Calculated properties

Compound & System & Functional & Remark & Result \\
\hline
Pt(MeCp)Me3 adsorbed on bare α-Al2O3(0001) & molecularly adsorbed at 0.73 per nm² & r2SCAN+rVV10 & not checked against measurements & E$_{slab}$+ads − E$_{slab}$ − E$_{ads}$,free -1.30 eV \\
hydrolysis of the Ge-H bond of Ge(SiH$_3$)(OH)$_2$-H (SiGe cluster model) in water & associative pathway in pure water, 3 extra explicit H2O & LC-ωPBE-D3(BJ)/SMD//B3LYP-D4 & this method missed its lab check & complexation free energy at 25 °C (reactant complex minus separated reactants) 12.2 kJ/mol; G$_{rel}$ of the intermediate (adduct, 25 °C, separated reactants as reference) 100.9 kJ/mol; ΔG‡ of TS2 (Ge–H scission with H transfer, 25 °C) measured from the separated reactants 145.3 kJ/mol; ΔG of the product complex vs. separated reactants (25 °C) -4.5 kJ/mol \\
N on O's site in amorphous In-Ga-Zn oxide (In:Ga:Zn = 3:1:2) & at an O site originally bonded to In at 2.07 Å, In at 2.13 Å, In at 2.15 Å & HISS & a learned potential made the glass; not checked against measurements, and a related check on crystals missed; a single hole may be bound too weakly; one site in one model & (0/-) thermodynamic transition level below the conduction band edge -0.27 eV; (0/-) thermodynamic transition level above the valence band edge 3.49 eV \\
a-InGaZnO (In:Ga:Zn = 5:1:6) & O atom (bonded to 2 In and 1 Ga; 3.36 Å from the defect) at interstitial H (charge +1; as a hydroxyl; nearest metals Zn at 2.5 Å, Zn at 2.6 Å, In at 2.6 Å, In at 2.6 Å and In at 2.8 Å) & HSE06 on r2SCAN geometries & such values missed their lab check; a learned potential made the glass & C_Q (e²qQ/h) of ¹⁷O 5.35 MHz \\